DFT results

Calculations on a (100) slab of tetragonal K4OBr2 [I4/mmm, No. 139] (film thickness 5.1 Å) with vdW-DF2 yield a calculated min. direct gap of 0.834 eV. Calculations on Sb substituting for Si (next to 6 Si) in GeSi7 [R-3m] (1 in 28) with PBEsol yield a DOS near EF (about ±0.4 eV) of 0.454 states/eV per atom. With PBEsol, we obtain for a neutral Ga vacancy in Li2TlGaSe4 [I-4] (64-atom cell) a calculated occupied-unoccupied gap of 0.130 eV. Calculations on the (001) surface of MgZrRh [Pnma] (8.2 Å film) with HSE06 yield a work function φ of 3.4 eV.